Computed values

## InGaZnO4 quenched into the amorphous state at 3 K ps⁻¹, In atom (with a share of the trapped electrons; neighbours O at 2.04, 2.18, 2.23, 2.34 and 2.59 Å; nearest metal Zn at 2.65 Å; 2.31 Å from the defect) at an O vacancy (charge 0; the missing O was bonded to 1 In, 1 Ga and 2 Zn; nearest metals Zn at 1.4 Å, Zn at 1.7 Å, In at 2.3 Å, Ga at 2.7 Å and Ga at 3.1 Å)
DFT (r2SCAN) results
remark: such values missed their lab check, which had only other elements; a learned potential made the glass; includes a lasting rearrangement of the glass; the sign means little, as η is near 1
C_Q (e²qQ/h) of ¹¹⁵In: 365 MHz
quadrupolar asymmetry: 0.93